Simulation summary

* bare Pt(111), one impact of a neutral 6.8 eV Xe atom, incident at 30° from the normal, on a line that passes 1.34 Å from Pt at the top and 1.09 Å from Pt at the top, slab at 0 K, at the moment of the greatest force on the projectile: r2SCAN molecular dynamics (remark: one trajectory, not a mean) force on the projectile 13.4 eV/Å, distance from the projectile to the nearest Pt atom 2.13 Å, depth of the projectile (below the host's highest atom, negative above it) -1.97 Å, kinetic energy of the projectile 2.89 eV
* ScBr on Al/Sc-terminated Al3Sc(111) with 12.1 preadsorbed N atoms/nm², 1.16 nm² surface supercell: optB88-vdW//rev-vdW-DF2 (remark: the same calculation in rev-vdW-DF2 missed its lab check on clean surfaces; the surface itself rearranges; the layer rearranges into a higher form than its reference, and a lower one may exist; the layer has a lower arrangement that the search missed; may include a further rebuilding of the surface) formation energy (against Sc(s), HBr(g) and H2(g)) -4.96 eV, change in adsorption energy from the clean surface (positive if weaker) -2.52 eV
* pristine α-Al2O3(0001), ordered monolayer of the amine C8H19N (R-NH2 → RNH2*, R = octyl): optB88-vdW on rev-vdW-DF2 geometries (remark: this kind of calculation missed its lab check) packing density with the lowest energy per molecule (out of 2.56, 3.41 and 5.11) 2.56 molecules/nm²
* the intrinsic stacking fault on (111) in a random zinc-blende Cd0.917Zn0.083Te alloy, without segregation: r2SCAN expansion normal to the fault 0.018 Å
* F/α-cristobalite SiO2(101) at a coverage of 4.9 nm⁻², etch step (*O)SiF3 + HF(g) + HF(g) → *OH + HF(g) + SiF4(g) (HF breaking the last Si-O back bond, with a second HF as the proton's relay; once the site has reacted with 2 HF), 1.63 nm² supercell: rev-vdW-DF2//r2SCAN+rVV10 (remark: not checked against measurements; a lower adsorbed state, with the proton already passed, may exist) co-adsorption energy of both molecules before reaction (negative if bound) -0.89 eV
* elemental silicon, Zn interstitial, defect charge +1, electron spin 1/2, local symmetry close to T_d: DD-PBE0 on HSE06 geometries (remark: probably depends on the cell's size) net spin on all the Si atoms 0.82 electrons, net spin on all the Zn atoms 0.18 electrons
* a free-standing (001) film of 6 cation layers cut from polar orthorhombic (Pca21) HfO2, polar axis c, in-plane lattice relaxed, with areas as cut, with 1 × (OH⁻ added on the positive face and H⁺ added on the negative face) per 26 Å² cell: PBEsol on r2SCAN+rVV10 geometries (remark: not checked against measurements; sensitive to the arrangement of H) vacuum level at the polarization's positive face minus that at its negative face 0.13 eV
* Pca2₁ Hf0.5Zr0.5O2 with 3.12% Sr on cation sites, compensated by vacancies on 1.56% of O sites, (001) film, +1% biaxial strain, Zr16Hf15SrO63 SQS cell, single domain, axis 1 = long axis, axis 3 ∥ P (fluorite reference): r2SCAN+rVV10 (remark: not checked against measurements) elastic constant C44 86 GPa, elastic constant C55 78 GPa, elastic constant C66 110 GPa
* gas-phase SiCl2⁺ production via e⁻ + SiCl2(PH3) → SiCl2⁺ + PH3 + 2e⁻: B2GP-PLYP-D3(BJ)//ωB97X-D3(BJ) (remark: not checked against measurements) thermochemical threshold energy at 0 K 9.87 eV
* amorphous 1:1:2 indium-gallium-zinc oxide, Zn atom (neighbours O at 1.92, 1.93 and 1.96 Å; H at 1.70 Å; nearest metal Zn at 2.79 Å; 1.7 Å from the defect) at an O vacancy holding two H (charge +1; as two H on metals; the missing O was bonded to 1 Ga and 2 Zn; nearest metals Ga at 1.9 Å, Zn at 2.0 Å, Zn at 2.2 Å, Zn at 3.2 Å and Ga at 3.3 Å): LAK on r2SCAN geometries (remark: a learned potential made the glass; the structure isn't a minimum in HSE06; the isotropic part lacks core polarization; this form is never the stable one in HSE06) isotropic ⁶⁷Zn hyperfine coupling -7.3 MHz, principal ⁶⁷Zn hyperfine value (smallest in size) 13.2 MHz, principal ⁶⁷Zn hyperfine value (middle in size) -13.4 MHz, principal ⁶⁷Zn hyperfine value (largest in size) -21.9 MHz
* elemental rhodium in Fm-3m, compression ∥ [100], all other σ_ij = 0: r2SCAN transverse strain (perpendicular to the load and to [010], at 0.8% compressive strain) 0.2 %, transverse strain (perpendicular to the load and to [010], at 2% compressive strain) 0.6 %, transverse strain (perpendicular to the load and to [010], at 4% compressive strain) 1.4 %, transverse strain (perpendicular to the load and to [010], at 6% compressive strain) 2.2 %, transverse strain (perpendicular to the load and to [010], at 8% compressive strain) 3.1 %, transverse strain (perpendicular to the load and to [010], at 10% compressive strain) 4.1 %
* SiF4(a) → SiF3(a) + F(a) on the Ir(211) facet: RPBE//rev-vdW-DF2 (remark: the reactant is unbound in this method, so this means little) activation barrier from the adsorbed reactant 0.96 eV